DFT results

formula	symmetry	theory	superconducting temperature by anisotropic Eliashberg theory, with spin-orbit coupling [K]
Pb4MgLi3	Im-3m	anisotropic Eliashberg theory in PBEsol, with spin-orbit coupling	4.0